{"compound": "reaction intermediate of CoCl₂ + Zn(C₂H₅)₂ → Co(C₂H₅)Cl + Zn(C₂H₅)Cl (ligand exchange, gas phase)", "system": "quartet, with both the old and the new bonds", "method": "ωB97X-D3(BJ)", "Zn-Cl internuclear distance for the bond formed in going from reactants to products [Å]": 2.42, "zinc-chlorine bond order from Mayer analysis for the bond that the reaction forms": 0.41}